First-principles data

* Co2LuNi2Sc (space group Imm2, #44), (101) facet: RPBE non-dissociative N2 adsorption energy with the RPBE functional -0.94 eV
* GeRuSc (space group P-62m, #189), (11-21) facet: RPBE non-dissociative N2 adsorption energy with the RPBE functional -0.35 eV